Computed values

1. zinc-blende cadmium telluride in F4̄3m, No. 216, under 4.5 GPa pressure: DFT-PBEsol theoretical bandgap 0.91 eV [measured: CdTe (cubic, F-43m) at ambient pressure: band gap 1.45 eV]
2. rock-salt sodium bromide in Fm3̄m, No. 225, under 1 GPa pressure: DFT-HSE06 theoretical bandgap 5.44 eV [measured: NaBr (NaCl structure, Fm-3m) at ambient pressure: band gap 7.5 eV (approximate value)]
3. Rb2PtC2 in P-3m1: HSE06@PBE theoretical bandgap 1.85 eV
4. CuLaO2 in C2/m: SCAN theoretical bandgap 2.80 eV